When amorphous 67In2O3–17Ga2O3–16Al2O3 (mol%) is calculated with r²SCAN+rVV10 (remark: a learned potential made the glass), the mean Born charge of Al is 2.82 e, the mean Born charge of Ga is 2.88 e, the mean Born charge of In is 3.24 e and the mean Born charge of O is -2.08 e.
We ran r²SCAN+rVV10 on amorphous Al60Zr40 oxide (remark: a learned potential made the glass) and found that its mean Born charge of Al is 2.95 e, its mean Born charge of O is -2.17 e and its mean Born charge of Zr is 4.81 e.
When amorphous Ti78Hf22 oxide is calculated with r²SCAN+rVV10 (remark: a learned potential made the glass), the mean Born charge of Hf is 5.43 e, the mean Born charge of O is -2.64 e and the mean Born charge of Ti is 5.20 e.
When amorphous Si0.75La0.25O0.463N0.941 is calculated with r²SCAN+rVV10 (remark: a learned potential made the glass), the mean Born charge of La is 4.02 e, the mean Born charge of N is -2.53 e, the mean Born charge of O is -2.20 e and the mean Born charge of Si is 3.18 e.
When amorphous 41.6Nb2O5–54TiO2–4.4Ta2O5 (mol%) is calculated with r²SCAN+rVV10 (remark: a learned potential made the glass), the mean Born charge of Nb is 6.53 e, the mean Born charge of O is -2.66 e, the mean Born charge of Ta is 6.39 e and the mean Born charge of Ti is 5.41 e.
When amorphous 38.4In2O3–40SnO2–14.4Ga2O3–7.2Al2O3 (mol%) is calculated with r²SCAN+rVV10 (remark: a learned potential made the glass), the mean Born charge of Al is 2.88 e, the mean Born charge of Ga is 2.96 e, the mean Born charge of In is 3.28 e, the mean Born charge of O is -2.07 e and the mean Born charge of Sn is 4.02 e.
When amorphous 32ZrO2–5GeO2–63TeO2 (mol%) is calculated with r²SCAN+rVV10 (remark: a learned potential made the glass), the mean Born charge of Ge is 3.84 e, the mean Born charge of O is -2.24 e, the mean Born charge of Te is 4.10 e and the mean Born charge of Zr is 5.32 e.
We ran r²SCAN+rVV10 on amorphous Al52Ta18Ti17Si13 oxide (remark: a learned potential made the glass) and found that its mean Born charge of Al is 3.01 e, its mean Born charge of O is -2.05 e, its mean Born charge of Si is 3.60 e, its mean Born charge of Ta is 5.34 e and its mean Born charge of Ti is 4.45 e.
When amorphous 60HfO2–28ZrO2–12SiO2 (mol%) is calculated with r²SCAN+rVV10 (remark: a learned potential made the glass), the mean Born charge of Hf is 5.01 e, the mean Born charge of O is -2.43 e, the mean Born charge of Si is 3.66 e and the mean Born charge of Zr is 5.10 e.
When amorphous Al0.55Hf0.45O0.757N0.645 is calculated with r²SCAN+rVV10 (remark: a learned potential made the glass), the mean Born charge of Al is 2.83 e, the mean Born charge of Hf is 4.52 e, the mean Born charge of N is -2.82 e and the mean Born charge of O is -2.36 e.
We ran r²SCAN+rVV10 on amorphous Ge32Se35Te33 (remark: a learned potential made the glass) and found that its mean Born charge of Ge is 2.26 e, its mean Born charge of Se is -1.51 e and its mean Born charge of Te is -0.59 e.
We ran r²SCAN+rVV10 on amorphous 69.1SiO2–23.5B2O3–7.4CaO (mol%) (remark: a learned potential made the glass; the cells have voids) and found that its mean Born charge of B is 2.24 e, its mean Born charge of Ca is 2.28 e, its mean Born charge of O is -1.59 e and its mean Born charge of Si is 3.20 e.